DFT results

| Compound | Symmetry | Theory | Remark | Electron thermal conductivity at 300 K via the Wiedemann–Franz relation (PBEsol including spin–orbit interaction) [W/(m K)] | Direction-averaged lattice contribution to the thermal conductivity at 300 K [W/(m K)] | 300 K lattice thermal conductivity (LTC) transverse to the c axis [W/(m K)] | c-axis lattice thermal conductivity at 300 K [W/(m K)] | Isotopically pure lattice thermal conductivity κ_pure at 300 K, averaged over x, y and z [W/(m K)] |
|---|---|---|---|---|---|---|---|---|
| Sn3Ge | No. 115 | r²SCAN | metallic, and in good metals electrons carry most of the heat; the lattice part leaves out scattering by electrons, so may be too high | 32.00 | 18.27 | 18.37 | 18.07 | 19.30 |